First-principles data

- bare Ru(0001) surface, H2 adsorbed on a full inhibitor layer of (diethylamino)trimethylsilane (bound by SiMe3(NEt2) → SiC7H18N* + ½ H2; 1.9 per nm²), supercell area of 1.57 nm²: r2SCAN+rVV10 (remark: includes a rearrangement of the surface; the adsorbed molecule has a nearly broken bond) shortest distance from the molecule's H to the surface's Ru 1.68 Å, elongation of the molecule's most stretched H-H bond on adsorption 33 %, net Bader charge of the adsorbed molecule -0.12 e